First-principles data

r2SCAN+SOC gives a neutral vacant Sb site (site 2 of 2) in As4 In7 P1 Sb2 (#1) (28-atom cell, from the pure elements) (remark: doubtful: it includes the strain energy of another functional's geometry) an E_form of 2.51 eV.
DFT-r2SCAN gives a neutral vacant In site in cobalt indium oxide Co₃In₂O₈ (#12) (26-atom cell, from the pure elements) an E_form of 6.05 eV.
r2SCAN+SOC predicts that a neutral native Se interstitial in Ge6 S1 Se1 Te4 (#6) (24-atom cell, from the pure elements) (remark: doubtful: it includes the strain energy of another functional's geometry) has an E_form of 1.20 eV.
rev-vdW-DF2 gives a neutral Se antisite on the S site in Pt1 S1 Se3 Ta1 (#156) (24-atom cell, from the pure elements) (remark: doubtful: it includes the strain energy of another functional's geometry) an E_form of 0.58 eV.
r2SCAN+D4 gives a neutral vacant La site (next to 1 Cu and 1 O) in lanthanum copper oxide La₄Cu₂O (#139) (35-atom cell, from the pure elements) an E_form of 2.09 eV.
DFT (LDA) predicts that a neutral native As interstitial in ordered In₀.₄Al₀.₆P₀.₂As₀.₈ (#119) (30-atom cell, from the pure elements) (remark: doubtful: it includes the strain energy of another functional's geometry) has an E_form of 2.44 eV.
DFT-HSE06 predicts that a neutral vacant N site (site 3 of 7) in hafnium zirconium niobium nitride HfZr₅NbN₇ (#160) (42-atom cell, from the pure elements) (remark: doubtful: it includes the strain energy of another functional's geometry) has an E_form of 2.08 eV.
DFT-r2SCAN gives a neutral Ag antisite on the Ga site (4-fold site) in Sr-Au-Ag-Ga compound Sr₂Au₄AgGa₃ (#21) (30-atom cell, from the pure elements) an E_form of 0.31 eV.
DFT-HSE06 predicts that a neutral vacant Ga site (4-fold site) in Sr-Cu-Ga-Sn compound Sr₂Cu₄Ga₃Sn (#115) (30-atom cell, from the pure elements) (remark: doubtful: it includes the strain energy of another functional's geometry) has an E_form of 1.00 eV.
DFT-r2SCAN gives a neutral In antisite on the Ga site in Zr-In-Ga compound ZrIn₂Ga (#123) (32-atom cell, from the pure elements) an E_form of 0.28 eV.
DFT-PBEsol gives neutral interstitial Cu in rubidium arsenide Rb₂As₃ (#69) (30-atom cell, Rb-rich) an E_form of 1.10 eV.
DFT-HSE06 gives a neutral Mg antisite on the Pt site (site 3 of 5) in Mg-Sc-Pt compound Mg₃ScPt₁₂ (#123) (32-atom cell, from the pure elements) (remark: doubtful: it includes the strain energy of another functional's geometry) an E_form of -0.81 eV.
r2SCAN+SOC predicts that a neutral Se vacancy (site 2 of 3) in TlAsSe3 (P21) (40-atom cell, from the pure elements) (remark: doubtful: it includes the strain energy of another functional's geometry) has an E_form of 0.42 eV.
DFT-HSE06 gives a neutral vanadium antisite on the W site in vanadium niobium tungsten oxide VNbW₂O₁₀ (#99) (28-atom cell, from the pure elements) (remark: doubtful: it includes the strain energy of another functional's geometry) an E_form of -1.94 eV.
MACE-MPA-0 (machine-learned potential) predicts that a neutral Rh antisite on the Zn site (site 2 of 2) in Rh-Cu-Zn compound Rh₄CuZn₃ (#139) (32-atom cell, from the pure elements) has an E_form of 1.38 eV.
r2SCAN+SOC predicts that a neutral vacant Pd site (site 1 of 2) in Pd-Au-In compound Pd₃Au₁₂In (#123) (32-atom cell, from the pure elements) (remark: doubtful: it includes the strain energy of another functional's geometry) has an E_form of 0.87 eV.
DFT-HSE06 gives a neutral Au-on-Cu antisite in ZrAuCu4 (F-43m) (24-atom cell, from the pure elements) (remark: doubtful: it includes the strain energy of another functional's geometry) an E_form of 0.17 eV.
r2SCAN+rVV10 predicts that a neutral H interstitial in ZrV4Ru5 (P4/mmm) (40-atom cell, from the pure elements) has an E_form of -0.43 eV.
BEEF-vdW gives a neutral H interstitial in YZr3N4 (Cmmm) (32-atom cell, from the pure elements) (remark: doubtful: it includes the strain energy of another functional's geometry) an E_form of 1.36 eV.
r2SCAN+SOC gives a neutral vacant Au site (7-fold site) in Sr-Au-Sn compound SrAu₃Sn₃ (#59) (28-atom cell, from the pure elements) (remark: doubtful: it includes the strain energy of another functional's geometry) an E_form of 0.90 eV.
DFT-r2SCAN predicts that a neutral vacant Si site (site 2 of 6) in C1 Ge5 Si6 (#6) (24-atom cell, from the pure elements) has an E_form of 2.51 eV.
rVV10 gives a neutral vacant Se site in Nb1 S3 Se1 W1 (#6) (36-atom cell, from the pure elements) an E_form of 2.46 eV.
r2SCAN+rVV10 gives a neutral vacant Pd site (site 5 of 7) in palladium zinc arsenide Pd₁₄ZnAs (#38) (32-atom cell, from the pure elements) an E_form of 1.37 eV.
DFT-r2SCAN gives a neutral In vacancy (site 7 of 7) in In7AlP4As4 (Pm) (32-atom cell, from the pure elements) an E_form of 4.12 eV.